{"formula": "aqueous ionization of [La(C3H2O4)(H2O)8]⁺ to [La(C3H2O4)(OH)(H2O)6] and H⁺ accompanied by H2O loss", "case": "ligand, in any protonation state: malonate", "xc": "ωB97M-V/C-PCM//B3LYP-D4 with no outer waters and a literature proton hydration energy", "remark": "the same calculation in ωB97M-V/SMD missed its lab check", "pKa at 25 °C": 9.2}
{"formula": "proton dissociation step [Sn(C6H5N3)(H2O)3]^2+ <=> [Sn(C6H5N3)(OH)(H2O)2]^+ + H^+ in water", "case": "ligand, in any protonation state: benzotriazole", "xc": "DLPNO-CCSD(T)/CBS//B3LYP-D4 plus ωB97M-V/SMD solvation with no outer waters and a literature proton hydration energy", "remark": "the same calculation in ωB97M-V/SMD missed its lab check; the method's mean absolute error on like measurements is 4.4 log units", "pKa at 25 °C": 0.9}
{"formula": "aqueous ionization of [La(C4H4O6)(H2O)7]⁺ to [La(C4H3O6)(H2O)6] and H⁺ accompanied by H2O loss", "case": "ligand, in any protonation state: L-tartrate", "xc": "ωB97M-V/SMD//B3LYP-D4 with no outer waters and a literature proton hydration energy", "remark": "this method missed its lab check; the method's mean absolute error on like measurements is 4.1 log units", "pKa at 25 °C": 9.8, "standard Gibbs energy of reaction at 25 °C [kJ/mol]": 55.7}
{"formula": "the aqueous equilibrium [Ce(C2HO4)(H2O)8]³⁺ ⇌ [Ce(C2O4)(H2O)6]²⁺ + 2 H2O + H⁺", "case": "ligand, in any protonation state: oxalate", "xc": "r2SCAN-D4/SMD//B3LYP-D4 with 12 explicit outer waters", "remark": "the same calculation in ωB97M-V/SMD missed its lab check; the method's mean absolute error on like measurements is 2.6 log units", "pKa at 25 °C": -9.2}
{"formula": "acid dissociation [Cr(C2O4)(H2O)4]⁺ ⇌ [Cr(C2O4)(OH)(H2O)3] + H⁺ in water", "case": "ligand, in any protonation state: oxalate", "xc": "PBE0-D3(BJ)/SMD//B3LYP-D4 with 12 explicit outer waters", "remark": "the same calculation in ωB97M-V/SMD missed its lab check; the method's mean absolute error on like measurements is 2.2 log units", "pKa at 25 °C": 3.8}
{"formula": "the aqueous equilibrium [Au(C3H4N2)(H2O)3]³⁺ ⇌ [Au(C3H4N2)(OH)(H2O)2]²⁺ + H⁺", "case": "ligand, in any protonation state: pyrazole", "xc": "r2SCAN-D4/SMD//B3LYP-D4 with 12 explicit outer waters", "remark": "the same calculation in ωB97M-V/SMD missed its lab check; the method's mean absolute error on like measurements is 2.6 log units", "pKa at 25 °C": -3.7}
{"formula": "acid dissociation [Sr(C2HO4)(H2O)6]⁺ ⇌ [Sr(C2O4)(H2O)6] + H⁺ in water", "case": "ligand, in any protonation state: oxalate", "xc": "PBE0-D3(BJ)/SMD//B3LYP-D4 with no outer waters and a literature proton hydration energy", "remark": "the same calculation in ωB97M-V/SMD missed its lab check; the method's mean absolute error on like measurements is 4.1 log units", "pKa at 25 °C": 6.0}
{"formula": "aqueous ionization of [Pb(C2H7O7P2)(H2O)4]⁺ to [Pb(C2H6O7P2)(H2O)3] and H⁺ accompanied by H2O loss", "case": "ligand, in any protonation state: 1-hydroxyethane-1,1-diphosphonate", "xc": "ωB97M-V/SMD//B3LYP-D4 with no outer waters and a literature proton hydration energy", "remark": "this method missed its lab check; the method's mean absolute error on like measurements is 4.1 log units", "pKa at 25 °C": -4.2, "standard Gibbs energy of reaction at 25 °C [kJ/mol]": -24.0}
{"formula": "[Cr(C2H8NO)(OH)(H2O)4]³⁺(aq) ⇌ [Cr(C2H6NO)(H2O)4]²⁺(aq) + H2O(aq) + H⁺(aq)", "case": "ligand, in any protonation state: ethanolamine", "xc": "PBE0-D3(BJ)/SMD//B3LYP-D4 with 12 explicit outer waters", "remark": "the same calculation in ωB97M-V/SMD missed its lab check; the method's mean absolute error on like measurements is 2.2 log units", "pKa at 25 °C": -1.5}
{"formula": "the aqueous equilibrium [Ce(C2O4)(H2O)7]⁺ ⇌ [Ce(C2O4)(OH)(H2O)4] + 2 H2O + H⁺", "case": "ligand, in any protonation state: oxalate", "xc": "r2SCAN-D4/SMD//B3LYP-D4 with 12 explicit outer waters", "remark": "the same calculation in ωB97M-V/SMD missed its lab check; the method's mean absolute error on like measurements is 2.6 log units; Ce's f orbital was held fixed, which can move it by several kJ/mol", "pKa at 25 °C": 6.6}
{"formula": "aqueous-phase deprotonation [Co(C3H4N2)(H2O)5]³⁺ → [Co(C3H4N2)(OH)(H2O)4]²⁺ + H⁺", "case": "ligand, in any protonation state: imidazole", "xc": "ωB97M-V/SMD//B3LYP-D4 with 12 explicit outer waters", "remark": "this method missed its lab check; the method's mean absolute error on like measurements is 1.6 log units; a species may have a lower form", "pKa at 25 °C": 4.0, "standard Gibbs energy of reaction at 25 °C [kJ/mol]": 23.1}
{"formula": "the aqueous equilibrium [Pt(C2H8N2)(H2O)2]²⁺ ⇌ [Pt(C2H8N2)(OH)(H2O)]⁺ + H⁺", "case": "ligand, in any protonation state: ethylenediamine", "xc": "DLPNO-CCSD(T)/CBS//B3LYP-D4 plus ωB97M-V/SMD solvation with no outer waters and a literature proton hydration energy", "remark": "the same calculation in ωB97M-V/SMD missed its lab check; the method's mean absolute error on like measurements is 4.4 log units", "pKa at 25 °C": 2.9}
{"formula": "acid dissociation [Zn(C3H4N2)2(H2O)4]²⁺ ⇌ [Zn(C3H4N2)2(OH)(H2O)2]⁺ + H2O + H⁺ in water", "case": "ligand, in any protonation state: pyrazole", "xc": "ωB97M-V/SMD//B3LYP-D4 with 12 explicit outer waters", "remark": "this method missed its lab check; the method's mean absolute error on like measurements is 1.6 log units", "pKa at 25 °C": 6.9, "standard Gibbs energy of reaction at 25 °C [kJ/mol]": 39.1}
{"formula": "dissociation of aqueous [TaO(C2HO4)(C2O4)(H2O)2] into H⁺ and [Ta(C2O4)2(OH)2(H2O)]⁻", "case": "ligand, in any protonation state: oxalate", "xc": "PBE0-D3(BJ)/SMD//B3LYP-D4 with no outer waters and a literature proton hydration energy", "remark": "the same calculation in ωB97M-V/SMD missed its lab check; the method's mean absolute error on like measurements is 4.1 log units", "pKa at 25 °C": -7.2}
{"formula": "the aqueous equilibrium [Sn(C2H4O2)(OH)(H2O)2]⁺ ⇌ [Sn(C2H3O2)(OH)(H2O)] + H2O + H⁺", "case": "ligand, in any protonation state: acetate", "xc": "ωB97M-V/C-PCM//B3LYP-D4 with no outer waters and a literature proton hydration energy", "remark": "the same calculation in ωB97M-V/SMD missed its lab check", "pKa at 25 °C": -3.0}
{"formula": "aqueous-phase deprotonation step [Cd(C2O4)(H2O)4] → [Cd(C2O4)(OH)(H2O)2]⁻ + H2O + H⁺", "case": "ligand, in any protonation state: oxalate", "xc": "PBE0-D3(BJ)/SMD//B3LYP-D4 with no outer waters and a literature proton hydration energy", "remark": "the same calculation in ωB97M-V/SMD missed its lab check; the method's mean absolute error on like measurements is 4.1 log units", "pKa at 25 °C": 11.2}
{"formula": "aqueous equilibrium [Y(C4H4O6)(H2O)5]⁺ + H2O ⇌ [Y(C4H3O6)(H2O)6] + H⁺", "case": "ligand, in any protonation state: L-tartrate", "xc": "ωB97M-V/C-PCM//B3LYP-D4 with no outer waters and a literature proton hydration energy", "remark": "the same calculation in ωB97M-V/SMD missed its lab check", "pKa at 25 °C": 6.5}
{"formula": "dissociation of aqueous [Mn(C6H4O2)(H2O)4] into H⁺ and [Mn(C6H4O2)(OH)(H2O)3]⁻", "case": "ligand, in any protonation state: catecholate", "xc": "ωB97M-V/SMD//B3LYP-D4 with 12 explicit outer waters", "remark": "this method missed its lab check; the method's mean absolute error on like measurements is 1.6 log units", "pKa at 25 °C": 10.6, "standard Gibbs energy of reaction at 25 °C [kJ/mol]": 60.4}
{"formula": "acid dissociation [Ru(C3H3O4)(H2O)4]⁺ ⇌ [Ru(C3H2O4)(H2O)4] + H⁺ in water", "case": "ligand, in any protonation state: malonate", "xc": "ωB97M-V/SMD//B3LYP-D4 with no outer waters and a literature proton hydration energy", "remark": "this method missed its lab check; the method's mean absolute error on like measurements is 4.1 log units", "pKa at 25 °C": -0.2, "standard Gibbs energy of reaction at 25 °C [kJ/mol]": -1.1}
{"formula": "acid dissociation [Ce(C2H4NO2)(H2O)7]²⁺ ⇌ [Ce(C2H4NO2)(OH)(H2O)5]⁺ + H2O + H⁺ in water", "case": "ligand, in any protonation state: glycinate", "xc": "PBE0-D3(BJ)/SMD//B3LYP-D4 with 12 explicit outer waters", "remark": "the same calculation in ωB97M-V/SMD missed its lab check; the method's mean absolute error on like measurements is 2.2 log units", "pKa at 25 °C": 6.2}
{"formula": "acid dissociation [Mn(C2H4NO2)(H2O)4]⁺ ⇌ [Mn(C2H4NO2)(OH)(H2O)3] + H⁺ in water", "case": "ligand, in any protonation state: glycinate", "xc": "ωB97M-V/SMD//B3LYP-D4 with 12 explicit outer waters", "remark": "this method missed its lab check; the method's mean absolute error on like measurements is 1.6 log units", "pKa at 25 °C": 9.6, "standard Gibbs energy of reaction at 25 °C [kJ/mol]": 54.6}
{"formula": "the aqueous equilibrium [Pb(C5H7O2)(H2O)3]⁺ ⇌ [Pb(C5H7O2)(OH)] + 2 H2O + H⁺", "case": "ligand, in any protonation state: acetylacetonate", "xc": "ωB97M-V/SMD//B3LYP-D4 with 12 explicit outer waters", "remark": "this method missed its lab check; the method's mean absolute error on like measurements is 1.6 log units", "pKa at 25 °C": 9.2, "standard Gibbs energy of reaction at 25 °C [kJ/mol]": 52.4}
{"formula": "the aqueous equilibrium [As(C2H4NO2)(OH)5]⁻ ⇌ [AsO3(C2H4NO2)]²⁻ + 2 H2O + H⁺", "case": "ligand, in any protonation state: glycinate", "xc": "LC-ωPBE-D3(BJ)/SMD//B3LYP-D4 with no outer waters and a literature proton hydration energy", "remark": "the same calculation in ωB97M-V/SMD missed its lab check; the method's mean absolute error on like measurements is 4.1 log units", "pKa at 25 °C": 9.7}
{"formula": "the aqueous equilibrium [Au(C2H8N2)(H2O)2]³⁺ ⇌ [Au(C2H8N2)(OH)(H2O)]²⁺ + H⁺", "case": "ligand, in any protonation state: ethylenediamine", "xc": "ωB97M-V/C-PCM//B3LYP-D4 with no outer waters and a literature proton hydration energy", "remark": "the same calculation in ωB97M-V/SMD missed its lab check", "pKa at 25 °C": -19.1}
{"formula": "proton dissociation step [Sr(NH2OH)(H2O)7]^2+ <=> [Sr(NH2OH)(OH)(H2O)6]^+ + H^+ in water", "case": "ligand, in any protonation state: hydroxylamine", "xc": "PBE0-D3(BJ)/SMD//B3LYP-D4 with 12 explicit outer waters", "remark": "the same calculation in ωB97M-V/SMD missed its lab check; the method's mean absolute error on like measurements is 2.2 log units", "pKa at 25 °C": 11.8}
{"formula": "proton dissociation step [La(C2H4NO2)(H2O)8]^2+ <=> [La(C2H4NO2)(OH)(H2O)7]^+ + H^+ in water", "case": "ligand, in any protonation state: glycinate", "xc": "ωB97M-V/C-PCM//B3LYP-D4 with no outer waters and a literature proton hydration energy", "remark": "the same calculation in ωB97M-V/SMD missed its lab check", "pKa at 25 °C": 8.4}
{"formula": "the aqueous equilibrium [Y(C3H3O4)(H2O)7]²⁺ ⇌ [Y(C3H2O4)(H2O)5]⁺ + 2 H2O + H⁺", "case": "ligand, in any protonation state: malonate", "xc": "ωB97M-V/SMD//B3LYP-D4 with no outer waters and a literature proton hydration energy", "remark": "this method missed its lab check; the method's mean absolute error on like measurements is 4.1 log units", "pKa at 25 °C": -1.0, "standard Gibbs energy of reaction at 25 °C [kJ/mol]": -5.6}
{"formula": "acid dissociation [La(C2H7O7P2)(H2O)7]²⁺ ⇌ [La(C2H6O7P2)(H2O)6]⁺ + H2O + H⁺ in water", "case": "ligand, in any protonation state: 1-hydroxyethane-1,1-diphosphonate", "xc": "r2SCAN-D4/SMD//B3LYP-D4 with 12 explicit outer waters", "remark": "the same calculation in ωB97M-V/SMD missed its lab check; the method's mean absolute error on like measurements is 2.6 log units", "pKa at 25 °C": -3.6}
{"formula": "acid dissociation [Au(C3H4N2)(H2O)]⁺ ⇌ [Au(C3H4N2)(OH)] + H⁺ in water", "case": "ligand, in any protonation state: imidazole", "xc": "PBE0-D3(BJ)/SMD//B3LYP-D4 with 12 explicit outer waters", "remark": "the same calculation in ωB97M-V/SMD missed its lab check; the method's mean absolute error on like measurements is 2.2 log units", "pKa at 25 °C": 4.0}
{"formula": "the aqueous equilibrium [Pt(CH3N5)(OH)(H2O)2]⁺ ⇌ [Pt(CH2N5)(OH)(H2O)2] + H⁺", "case": "ligand, in any protonation state: 5-aminotetrazolate", "xc": "LC-ωPBE-D3(BJ)/SMD//B3LYP-D4 with no outer waters and a literature proton hydration energy", "remark": "the same calculation in ωB97M-V/SMD missed its lab check; the method's mean absolute error on like measurements is 4.1 log units", "pKa at 25 °C": 5.6}
{"formula": "dissociation of aqueous [Ca(C6H4O2)(H2O)6] into H⁺ and [Ca(C6H4O2)(OH)(H2O)5]⁻", "case": "ligand, in any protonation state: catecholate", "xc": "PBE0-D3(BJ)/SMD//B3LYP-D4 with no outer waters and a literature proton hydration energy", "remark": "the same calculation in ωB97M-V/SMD missed its lab check; the method's mean absolute error on like measurements is 4.1 log units", "pKa at 25 °C": 18.2}